{"formula": "Mo8W2NbTa", "sg": "No. 2", "xc": "PBEsol", "lowest optical phonon frequency at Γ (imaginary shown as negative) [cm^-1]": 127.0}